DFT results

MoRh3Al2 (110) surface in P4/mmm, 8.1 Å film
functional: r²SCAN-L
work function Φ: 4.63 eV

Ti2MoNi (110) surface in P4/mmm, 4.4 Å film
functional: optB88-vdW
work function Φ: 3.94 eV

Fe5Co4 (110) surface in I4/mmm, 5.9 Å film
functional: r²SCAN
work function Φ: 4.90 eV

LaRu2Ge2 in I4/mmm, (100) surface, 6.4 Å film
functional: PBEsol
work function Φ: 4.14 eV

Co3PdNi (001) surface in Cmcm, 8.1 Å film
functional: PBEsol
work function Φ: 5.10 eV

V2CGe (11-20) surface in P63/mmc, 7.4 Å film
functional: r²SCAN+D3(BJ)-ATM
work function Φ: 4.17 eV

RuRhCo (110) surface in I4mm, 9.3 Å film
functional: HISS
remark: doubtful
work function Φ: 4.34 eV

V3Mo2Ru (010) surface in Cmmm, 12.8 Å film
functional: r²SCAN
work function Φ: 4.51 eV

ZrReSe4, Bi substituting for Re in a sheet, 1 in 6
functional: r²SCAN
work function Φ: 5.50 eV

Ba2Au5Ga, (100) film, about 10 Å thick (on the ordered crystal's own axes), with Zn for the outermost Au
functional: PBEsol
work function Φ: 3.62 eV

Cr3Rh7 (110) surface in C2/m, 14.4 Å film
functional: PBEsol
remark: not the ground state
work function Φ: 4.77 eV

B19 VPt in Pmma, (001) surface, 19.0 Å film
functional: r²SCAN
work function Φ: 4.99 eV

PtAuAg2 (010) surface in C2/m, 8.5 Å film
functional: r²SCAN
work function Φ: 4.62 eV

Rh3CuGa4 (100) surface in I4/mmm, 10.1 Å film
functional: PBEsol
work function Φ: 4.86 eV

CrAl2, thin (001)-oriented layer, about 12 Å thick
functional: PBEsol
work function Φ: 4.58 eV

Ta5Co (010) surface in Cmmm, 13.3 Å film
functional: N12
work function Φ: 4.35 eV

SrAuAg2 (11-20) surface in R3m, 9.3 Å film
functional: LDA
work function Φ: 4.06 eV

Fe2Pt, thin (001)-oriented layer, about 11 Å thick
functional: PBEsol
work function Φ: 4.95 eV

HfZrCoSi2 (100) surface in I-4m2, 5.7 Å film
functional: PBEsol
work function Φ: 4.12 eV

ZrSnSe4, ultrathin sheet
functional: rSCAN
work function Φ: 6.24 eV

NbPt2 in Immm, (100) surface, 5.6 Å film
functional: HSE06
work function Φ: 4.68 eV

Ca3Al2Si2 (010) surface in Immm, 6.7 Å film
functional: r²SCAN
work function Φ: 3.49 eV

LaPtGe3 (100) surface in I4mm, 6.7 Å film
functional: PBEsol
work function Φ: 4.07 eV

RhCoPt2 (11-20) surface in R-3m, 8.1 Å film
functional: LDA
work function Φ: 5.14 eV

ScAuIn in P63/mmc, (10-10) surface, 4.1 Å film
functional: HSE06
work function Φ: 3.13 eV

ZrSn2S2Se4, substitutional As impurity at the Se site (site 4 of 4) in a sheet, 1 in 12
functional: MS2
remark: doubtful
work function Φ: 6.17 eV

MnBiSe2Br, thin (001)-oriented layer, about 13 Å thick, with In for the outermost Bi
functional: HSE06
work function Φ: 5.37 eV

LaNiAu2 (001) surface in Cmcm, 7.5 Å film
functional: PBEsol
work function Φ: 4.33 eV

Sc3GeN in P4/mbm, (101) surface, 7.1 Å film
functional: r²SCAN
work function Φ: 3.02 eV

Ti3TaMo8 (001) surface in Immm, 4.8 Å film
functional: HSE06
work function Φ: 3.74 eV

Ag3Cu2Al3 (11-20) surface in R3m, 7.1 Å film
functional: BEEF-vdW
work function Φ: 4.33 eV

TaWMo (110) surface in I4mm, 13.5 Å film
functional: HSE06
work function Φ: 4.68 eV